Calculated properties

the reaction AlH2(N(CH3)2)* → AlH(N(CH3)2)* + H* on Al/Ru-terminated RuAl(110); harmonic transition-state theory on rev-vdW-DF2 (remark: this method missed its lab check on barriers); log10 of the forward rate coefficient in s⁻¹ at 200 °C 12.4; log10 of the forward rate coefficient in s⁻¹ at 300 °C 12.5; log10 of the forward rate coefficient in s⁻¹ at 400 °C 12.7; log₁₀ of the surface reaction probability per collision from the gas phase at 300 °C 0.0
glassy TiO$_2$, one N2 molecule; transition-state theory on rev-vdW-DF2 on r2SCAN+rVV10 geometries (remark: not checked against measurements; a learned potential made the glass; uncertain by an order of magnitude or more; a real film may be far more permeable; in some cells the gas only turns or shifts at the saddle, or the barrier is only a lower bound for its path, or a lower path may be missing, or one of the path's saddles is unconfirmed, so the barrier may be too low); log₁₀[P/(mol m⁻¹ s⁻¹ Pa⁻¹)] for the dilute gas at 25 °C, 5-cell median -83.4; log₁₀[P/(mol m⁻¹ s⁻¹ Pa⁻¹)] for the dilute gas at 200 °C, 5-cell median -58.5; log₁₀[P/(mol m⁻¹ s⁻¹ Pa⁻¹)] for the dilute gas at 400 °C, 5-cell median -45.8
reconstructed β-Si$_3$N$_4$(0001) without any termination, one impact of a neutral 5 eV H atom, 0° off-normal, 0 K slab, initial line of flight 1.78 Å from N (z = 0.8 Å) and 0.46 Å from Si (z = 1.9 Å), depth z positive into the slab from the outermost host atom; r2SCAN molecular dynamics (remark: one trajectory, not a mean); substrate kinetic energy E$_k$ at 0.3 fs 0.00 eV; substrate kinetic energy E$_k$ at 2.3 fs 0.00 eV; substrate kinetic energy E$_k$ at 4.3 fs 0.00 eV; substrate kinetic energy E$_k$ at 6.4 fs 0.01 eV; substrate kinetic energy E$_k$ at 8.7 fs 0.09 eV; substrate kinetic energy E$_k$ at 10 fs 0.25 eV
PH3 adsorbed on bare Si(111), with adatoms and rest atoms (2×2), coverage 0.65 per nm², intact; r2SCAN+rVV10 (remark: the gap nearly closes, so it's sensitive to the cell and method); change in vacuum level on adsorption -0.55 eV; unsigned net spin moment of the adsorbate by Hirshfeld population analysis 0.00 μ_B